r2SCAN+rVV10 predicts that zinc blende Al0.83Sc0.17N with In on 8.33% of the cation sites (stress-free, one quasi-random Al36Sc8In4N48 cell) has an effective CN of N of 3.8 and a mean N bond length of 1.933 Å.

r2SCAN+rVV10 predicts that wurtzite Al0.75Sc0.25N with Be on 8.33% of the cation sites and O on 8.33% of the anion sites (stress-free, one quasi-random Al32Sc12Be4N44O4 cell) has an effective CN of N of 3.7, a mean N bond length of 1.904 Å, an effective CN of O of 2.8 and a mean O bond length of 1.829 Å.